When the gas-phase dissociative ionization e⁻ + LaCl2(OMe) → LaCl(OMe) + Cl⁺ + 2 e⁻ is calculated with B2GP-PLYP-D3(BJ)//ωB97X-D3(BJ) (remark: not checked against measurements), the 0 K thermochemical limit for the reaction is 18.15 eV.